First-principles data

PBE+U run on Fe3GeO5 (space group Pmn21) finished: net moment = 0.00 μB/atom
GGA-PBEsol run on olivine LiFeAsO4 (space group Pnma) (remark: not the ground state) finished: net moment = 0.57 μB/atom
GGA-PBEsol run on Ni3Fe (space group R-3m), (0001) in-plane biaxial strain of -1.5% finished: net moment = 1.04 μB/atom; vs experiment: unstrained Fe0.25Ni0.75 (Pm-3m): saturation moment per atom 1.22 μB (single crystal, 300 K, atomically ordered, volume magnetization)
r²SCAN run on VAlO3 (space group R32) finished: net moment = 0.40 μB/atom